Computed values

With r2SCAN meta-GGA, we obtain for orthorhombic MgCoGa (110) (Imma, #74) a surface energy per unit area of 1.4 J/m^2.